Calculated properties

When Sc4BiSbSe2 [P2/m, #10] is calculated with DFT (r2SCAN) (remark: metallic, and in good metals electrons carry most of the heat), the bulk over shear modulus is 1.63, the longitudinal sound speed is 4.77 km/s, the transverse sound speed is 2.77 km/s, the mean sound speed is 3.07 km/s, the Debye temperature is 321 K and the minimum lattice thermal conductivity is 0.70 W/(m K).

When lanthanum indium tin telluride (LaIn2SnTe4) [P2/m, #10] is calculated with r2SCAN+rVV10, the electrons per atom (filled shells, La 5d) is 1.9, the electrons per atom (filled shells, La 4f) is 0.2, the band centre from the Fermi level (filled shells, La 4f) is -1.75 eV, the electrons per atom (filled shells, In 5s) is 1.7, the band centre from the Fermi level (filled shells, In 5s) is -3.77 eV and the electrons per atom (filled shells, In 5p) is 1.3.

We ran DFT (r2SCAN) on intermetallic NiSn [P6_3/mmc, #194] and found that its plasma frequency is 7.00 eV, its rms Fermi velocity is 8.21 ×10⁵ m/s, its resistivity times mean free path is 8.66 ×10⁻¹⁶ Ω m², its lowest plasma frequency is 5.12 eV, its highest plasma frequency is 7.77 eV and its resistivity times mean free path along best axis is 7.08 ×10⁻¹⁶ Ω m².

We ran DFT (r2SCAN) on Sr3La3Zn2RuO12 [Cm] and found that its mean Bader basin volume (Sr) is 16.7 Å³, its mean Bader basin volume (La) is 18.3 Å³, its mean Bader basin volume (Zn) is 8.0 Å³, its mean Bader basin volume (Ru) is 9.4 Å³ and its mean Bader basin volume (O) is 13.5 Å³.

We ran DFT (r2SCAN) on intermetallic Sc4CoNi2Pd [R-3m, #166] and found that its magnetic moment is 0.0 μB/atom.

When Hf4Zr [R-3m] is calculated with DFT (r2SCAN), the formation energy is 0.1 eV/atom.

We ran r2SCAN+U on magnesium zinc cobalt oxide (Mg14ZnCoO16) [Pmmm, #47] and found that its electron density of states mass is 19 m_e, its effective density of conduction states at 300 K is 2.1e+21 per cm³, its distance to the next conduction band of its spin is 0.67 eV, its hole mass is 1.8 m_e, its hole density of states mass is 3.1 m_e and its effective density of valence states at 300 K is 1.4e+20 per cm³.

We ran DFT (r2SCAN) on Na3PoF [Pm-3m] and found that its nearest neighbours (Na–F) is 2.37 Å and its nearest neighbours (Na–Po) is 3.36 Å.

When intermetallic Y6Ni2Zn [Immm, #71] is calculated with DFT (r2SCAN), the permittivity at 633 nm (ε1) is -5.0 and the permittivity at 633 nm (ε2) is 18.

We ran DFT (r2SCAN) on magnesium indium titanium sulfide (MgInTiS4) [Imma, #74] and found that its distance to the next valence band of its spin is 1.34 eV.

When intermetallic Mg3CoPd2Sn3 [P-62m, #189] is calculated with DFT (r2SCAN), the bulk modulus is 92 GPa.

We ran DFT (r2SCAN) on intermetallic YAu2Zn2 [I4/mmm, #139] and found that its states at Fermi level with spin-orbit coupling is 0.43 per eV per atom.

We ran DFT (r2SCAN) on intermetallic Ba5SrMg6 [Immm, #71] and found that its interband ε2 (3 eV) is 6.9 and its interband ε2 (5 eV) is 2.1.

We ran r2SCAN+rVV10 on Ba3Se2Br2 [C2/m] and found that its electron effective mass is 0.67 m_e.

When C16H12BrNO3 [P-1, #2] is calculated with r2SCAN+rVV10, the mean Bader basin volume (C) is 9.7 Å³, the mean Bader basin volume (H) is 5.7 Å³, the mean Bader basin volume (O) is 16.9 Å³, the mean Bader basin volume (N) is 14.4 Å³ and the mean Bader basin volume (Br) is 35.8 Å³.

When Sc5Ni2 [C2/c] is calculated with DFT (r2SCAN), the shear modulus is 23.9 GPa, the Young's modulus is 64.9 GPa, the Poisson ratio is 0.36, the density is 4.04 g/cm³, the hydrostatic bulk modulus is 74.9 GPa and the universal anisotropy index is 0.33.

We ran r2SCAN+U on calcium vanadium fluoride (CaVF6) [P-1, #2] and found that its calculated least direct gap is 1.45 eV.

We ran r2SCAN+rVV10 on NaScSn2F8 [P-1] and found that its electrons per atom (filled shells, F 2p) is 5.6 and its band centre from the valence band top (filled shells, F 2p) is -3.73 eV.

We ran r2SCAN+rVV10 on francium ytterbium cobalt selenide (FrYbCoSe3) [Cmcm, #63] and found that its mean Bader basin volume (Fr) is 41.2 Å³, its mean Bader basin volume (Yb) is 15.1 Å³, its mean Bader basin volume (Co) is 13.7 Å³ and its mean Bader basin volume (Se) is 35.5 Å³.

We ran r2SCAN+rVV10 shifted to the HSE06 gap on C18H12FNO3 [P-1, #2] and found that its calculated onset above band gap is 0.82 eV, its onset of direct absorption at 10 per μm is 3.37 eV, its direct absorption at 589 nm is 0.41 per μm and its efficiency of an ideal solar cell 0.5 μm thick by direct absorption is 8.1 %.

We ran r2SCAN+rVV10 on Rb2SiCl5F [I4mm, #107] and found that its field gradient Vzz (Rb) is 2.04 ×10²¹ V/m², its field gradient's asymmetry (Rb) is 0.13, its quadrupole coupling size (Rb) is 6.58 MHz, its highest NQR line (Rb) is 3.30 MHz, its field gradient Vzz (Si) is -2.51 ×10²¹ V/m² and its field gradient's asymmetry (Si) is 0.00.

We ran DFT (r2SCAN) on intermetallic Ta6Cr7 [R-3m, #166] and found that its plasma frequency is 2.94 eV, its rms Fermi velocity is 2.50 ×10⁵ m/s, its resistivity times mean free path is 16.0 ×10⁻¹⁶ Ω m², its lowest plasma frequency is 2.33 eV, its highest plasma frequency is 3.20 eV and its resistivity times mean free path along best axis is 14.0 ×10⁻¹⁶ Ω m².

When intermetallic TiNi2Zn3 [Fd-3m, #227] is calculated with DFT (r2SCAN), the bulk modulus is 128 GPa.

When BiSn4S5 [I4] is calculated with r2SCAN+rVV10, the nearest neighbours (Sn–S) is 2.71 Å and the nearest neighbours (Bi–S) is 2.84 Å.

When intermetallic PtAuAl4 [P4/mmm, #123] is calculated with DFT (r2SCAN), the field gradient Vzz (Al) is -0.93 ×10²¹ V/m², the field gradient's asymmetry (Al) is 0.84, the quadrupole coupling size (Al) is 3.29 MHz and the highest NQR line (Al) is 0.893 MHz.

When beta′-molybdic oxide [P2_1/c, #14] is calculated with DFT (r2SCAN), the elastic constant (C44) is 36.3 GPa, the elastic constant (C55) is 47.6 GPa, the elastic constant (C66) is 58.4 GPa, the elastic constant (C15) is 11.5 GPa, the elastic constant (C25) is 18.2 GPa and the elastic constant (C35) is 10.8 GPa.

We ran DFT (r2SCAN) on lanthanum aluminum germanide (La3AlGe2) [Pnma, #62] and found that its mean Bader basin volume (La) is 26.8 Å³, its mean Bader basin volume (Al) is 17.3 Å³ and its mean Bader basin volume (Ge) is 34.2 Å³.

We ran r2SCAN+U shifted to the HSE06 gap on strontium calcium manganese oxide (SrCaMn2O6) [Pmc2_1, #26] and found that its refractive index at long wavelengths is 2.61, its electronic permittivity is 6.80, its refractive index at 589 nm is 2.99, its birefringence at long wavelengths is 0.009, its birefringence at 589 nm is 0.022 and its onset of direct absorption at 1 per μm is 2.42 eV.

We ran DFT (r2SCAN) on UZr4N5 [I4/m] and found that its states at the Fermi level per eV per atom of its element (U 6d) is 0.12, its states at the Fermi level per eV per atom of its element (U 5f) is 1.79, its states at the Fermi level per eV per atom of its element (Zr 4d) is 0.42 and its states at the Fermi level per eV per atom of its element (N 2p) is 0.050.

We ran DFT (r2SCAN) on intermetallic La2ZnSn2 [C2/m, #12] and found that its states at the Fermi level per eV per atom of its element (La 5d) is 0.30, its states at the Fermi level per eV per atom of its element (La 4f) is 0.036, its states at the Fermi level per eV per atom of its element (Zn 3d) is 0.005, its states at the Fermi level per eV per atom of its element (Sn 5s) is 0.006 and its states at the Fermi level per eV per atom of its element (Sn 5p) is 0.095.

When rubidium cerium thorium selenide (Rb3Ce3ThSe8) [R-3m, #166] is calculated with r2SCAN+rVV10, the mean Bader charge (Rb) is 0.80 e, the mean Bader charge (Ce) is 1.82 e, the mean Bader charge (Th) is 2.24 e and the mean Bader charge (Se) is -1.27 e.

When manganese cobalt iridium silicide (Mn4CoIrSi2) [P-4m2, #115] is calculated with DFT (r2SCAN), the states at the Fermi level per eV per atom of its element (Mn 3d) is 0.74, the states at the Fermi level per eV per atom of its element (Co 3d) is 0.45, the states at the Fermi level per eV per atom of its element (Ir 5d) is 0.33 and the states at the Fermi level per eV per atom of its element (Si 3p) is 0.20.